Hf4AuC2S (P-6m2, hexagonal), N substitutional on C, 1 in 8 by HSE => electronic DOS in a window of about ±0.4 eV centered on the Fermi energy 0.364 states/eV per atom